Computed values

With rev-vdW-DF2, we obtain for the band of the antisymmetric Mo-O stretch of O bonded to Mo (one mode per cell) at the reacting site after the step O-H* + MoO2Cl2 → O-MoO2Cl* + HCl on dimerized Si(100)-(2×1) slab with one Si–OH and one Si–H bond per dimer (all Si–OH on the same side of the row) (cell area 1.2 nm²) (remark: the product may have lower forms) a ν̃_harm of 949 1/cm.
With DFT-PBEsol, we obtain for the band of the bend of OH bonded to Si (the 3rd highest in wavenumber of 3 such; one mode per cell) at the reacting site after the step O-H* + Mo(NtBu)2(NMe2)2 → O-Mo(NtBu)2(NMe2)* + HNMe2 on α-cristobalite SiO2(101) with 4.9 single silanols per nm² (1.6 nm² cell) (remark: such values missed their lab check in r2SCAN+rVV10; the product may have lower forms; less sure, as it couples to atoms that were held) a ν̃_harm of 891 1/cm.